First-principles data

According to r2SCAN shifted to the HSE06 gap, Hf3Ni4Bi4 (space group I-42m) has a calculated E_onset − E_g of 0.67 eV, a lowest photon energy with direct absorption coefficient α_dir ≥ 10 μm⁻¹ of 1.42 eV, a direct absorption coefficient at 589 nm of 54 per μm and a maximum theoretical PV efficiency for a 0.5-micrometer-thick absorber (direct absorption only) of 10.2 %.
According to r2SCAN+rVV10, Cs2CoFeSe4 (space group Fddd) has a mean Cs Bader volume of 38.1 Å3, a mean Co Bader volume of 13.1 Å3, a mean Fe Bader volume of 12.7 Å3 and a mean Se Bader volume of 37.3 Å3.
According to r2SCAN+rVV10, triclinic C₇H₇NO₃S (space group P-1, no. 2) has a zz component of the N electric-field-gradient tensor in its principal axis system of -2.50 ×10²¹ V/m², a nitrogen electric field gradient (EFG) asymmetry parameter of 0.10, an absolute value of the nuclear quadrupole coupling constant of nitrogen of 1.24 MHz, a highest-frequency N NQR line of 0.959 MHz, a zz component of the S electric-field-gradient tensor in its principal axis system of -18.7 ×10²¹ V/m² and a sulfur electric field gradient (EFG) asymmetry parameter of 0.26.
According to r2SCAN+rVV10, C12H10Dy2O16 (space group P-1) has a B/G of 2.10, a longitudinal speed of sound of 5.08 km/s, a S-wave velocity V_S of 2.74 km/s, an average acoustic velocity of 3.06 km/s, a T_D of 426 K and a minimum lattice thermal conductivity of 1.3 W/m·K.
At the r2SCAN meta-GGA level, tetragonal Pt₄Pd₄Mo (space group I4/mmm, no. 139) shows a mean Mo Bader volume of 12.2 Å3, a mean Pd Bader volume of 14.5 Å3 and a mean Pt Bader volume of 16.4 Å3.
According to r2SCAN meta-GGA, triclinic SnAu₅ (space group P-1, no. 2) has an absorption cross section per unit volume of a small sphere in water from 400 to 700 nm of 22 μm²/μm³ and an absorption cross section per unit volume of a small sphere in water from 700 to 1350 nm of 2.4 μm²/μm³.
According to r2SCAN+rVV10 shifted to the HSE06 gap, orthorhombic silicon monoselenide (SiSe) (space group Imma, no. 74) has a calculated E_onset − E_g of 0.01 eV, a lowest photon energy with direct absorption coefficient α_dir ≥ 10 μm⁻¹ of 3.97 eV, a direct absorption coefficient at 589 nm of 1.6 per μm and a maximum theoretical PV efficiency for a 0.5-micrometer-thick absorber (direct absorption only) of 22.1 %.
According to r2SCAN meta-GGA, hexagonal AlCuCa (space group P-62m, no. 189) has a Ca 3d projected DOS at the Fermi level (states/eV per Ca atom) of 0.50, a Cu 3d projected DOS at the Fermi level (states/eV per Cu atom) of 0.081 and an Al 3p projected DOS at the Fermi level (states/eV per Al atom) of 0.50.
At the r2SCAN meta-GGA level, gamma′-Co₃Ta shows a mean Ta Bader volume of 12.3 Å3 and a mean Co Bader volume of 11.7 Å3.
According to GW (G0W0@r2SCAN), pyroxene-type GaBiO₃ has a calculated E_g (direct) of 3.60 eV, a VBM quasiparticle weight Z of 0.77, a Z_CBM of 0.82, a calculated E_g (with SOC) of 3.33 eV and a calculated E_g^dir (with SOC) of 3.41 eV.
At the r2SCAN meta-GGA level, hexagonal AlMg₃ (space group P6₃/mmc, no. 194) shows an atomic volume of 20.6 Å3/atom.
According to r2SCAN+rVV10, LiOH (space group P4/nmm) has a m_e* (DOS) of 0.68 m_0, a N_c at 300 K of 1.4e+19 cm⁻³, an energy of the next conduction band above the lowest one of 2.16 eV, an effective hole mass of 3.3 m_0, a m_dh* of 5.1 m_0 and an effective density of states at the valence band edge at 300 K of 2.9e+20 cm⁻³.